Ge(100)-(2×1) with coadsorbed SH and H (one pair per dimer, all SH along one edge of the dimer row), band of the Mo-Cl stretch of Cl bonded to Mo (mixed with the skeletal bend at Mo bonded to Cl, two O and S; one mode per cell) at the reacting site after the step S-H* + MoO2Cl2 → S-MoO2Cl* + HCl, 1.3 nm² supercell
functional: r2SCAN+rVV10
remark: the product may have lower forms
d_avg of the bonds involved in the stretching mode: 2.277 Å
Cartesian spring constant between the bonded atoms along the internuclear axis: 14.3 eV/Å²

acidic hydrolysis of Si(OH)3-F with H3O⁺ in aqueous solution (Si–F bond scission), A-type (associative) path, +1 explicit H2O, 1 M etchant
functional: ωB97M-V/SMD//B3LYP-D4
remark: this method missed its lab check; with so few waters the barrier may be far off
largest free energy barrier at 25 °C measured from the reactants or any preceding minimum: 110.9 kJ mol⁻¹
log10 of the reaction rate per bond in 1/s from the Eyring equation at 25 °C with 1 M etchant: -6.6
log_10 of the second-order transition-state theory rate constant per bond in M⁻¹ s⁻¹ (25 °C, dilute limit): -6.6

cobalt disilicide, loosely packed step along the [11-2] direction on the (111) facet, CaF2-type, no reconstruction, step one layer high
functional: LDA on rescaled PBEsol geometries
remark: not checked against measurements; not resolved from the numerical error
prefactor A of the repulsive energy per unit length A/w² between steps a distance w apart: 411 meV Å

diamond cubic Si in Fd-3m, Sn on Si's site next to Zn on Si's site, net spin 1 μB at charge -1 and 0 μB at charge -2
functional: r2SCAN + one-dimensional multiphonon theory with HSE06 coupling
remark: from an extrapolated curve; other routes probably dominate; such values missed their lab check badly, and real capture can be far faster
direct multiphonon hole capture cross-section at 300 K, charge state -2: 9.4e-23 cm²

partially F-terminated AlN(0001) (three F to every four top Al atoms), surface Al atom (bonded to 3 N, and to Cl of the adsorbate; 1.8 Å below the adsorbate-free surface's top heavy atom) beside intact adsorbed AlMe2Cl, at a coverage of 1.00/nm²
functional: PBEsol ΔSCF on r2SCAN+rVV10 geometries
remark: its lab check passed, but had no case like this; the slab has an unscreened polarization field; the slab's own field lowers the top's lines by roughly 0.55 eV against the substrate's; its calibration, in a metal, may not carry over; at best metastable, as a reacted form is lower; a bond of the surface opens
E_B(Al 2p3/2) (adsorbate-free surface E_vac = 0, calibrated to one experimental line): 80.18 eV

monoclinic gallium sesquioxide, O-Hf pair (O_{i}–Hf_{Ga}), charge +1, at a 6-fold site of Ga and a 3-fold site of O, C1 symmetry, atom: the defect's O, with 1 O, 1 Ga and 1 Hf as neighbours
functional: RPBE at r2SCAN's lattice
largest wavenumber from the one-atom partial Hessian (rest of the lattice frozen): 513 cm⁻¹

amorphous InGaZnO_x (In/Ga/Zn molar ratio 1/4/1), O atom (bonded to 3 Ga; 3.41 Å from the defect) at an O vacancy holding one H (charge -1; as H on metal; the missing O was bonded to 3 Ga; nearest metals Ga at 1.7 Å, Ga at 1.7 Å, Ga at 1.7 Å, Ga at 3.5 Å and Ga at 3.7 Å)
functional: HSE06 on r2SCAN geometries
remark: such values missed their lab check; a learned potential made the glass; metals trap two of the electrons, and in HSE06 such forms are almost never as stable as charge +1
¹⁷O quadrupole coupling constant (C_Q): -4.46 MHz

amorphous InZnO_x (In/Zn = 5/1), Zn atom (bonded to 5 O at 1.96 to 2.15 Å), sample 6, generated by quenching, no defect introduced
functional: r²SCAN
remark: such values missed their lab check; a learned potential made the glass; the sign means little, as η is near 1
C_Q(⁶⁷Zn): 10.1 MHz
η_Q: 0.93